According to GGA-PBEsol, the band of the symmetric C-H stretch of CH3 bonded to N (one mode per cell) at the reacting site after the step (O)2Hf(NEtMe)2* + H2O → (O)2Hf(NEtMe)(OH)* + HNEtMe (earlier: Hf(NEtMe)4 binds at O-H and loses NEtMe as HNEtMe, then the grafted group loses NEtMe as HNEtMe to another O-H) on amorphous SiO2 with 4.1 OH per nm² (1.5 nm² cell) (remark: not checked against measurements; one small patch, and a learned potential made the glass; the product may have lower forms; rough, from few k-points) has an infrared intensity (per cell, summed over both in-plane directions) of 61 km/mol.